tetragonal ZrNbSn (I4/mmm, no. 139), under biaxial strain of +2% in the (110) plane / r2SCAN meta-GGA / density of electronic states g(E) within roughly 0.2 eV on either side of the Fermi level: 0.544 states/eV per atom / strain energy: 16.26 meV/atom / mean biaxial stress (tension positive): 5.865 GPa
Ti4PdAg3 (P4/mmm), on the lattice of Sc4PdAg3 / WC / density of electronic states g(E) within roughly 0.2 eV on either side of the Fermi level: 1.351 states/eV per atom / spin polarization near the Fermi level: 25.82 % / maximum spin magnetic moment on a single atom: 0.892 μB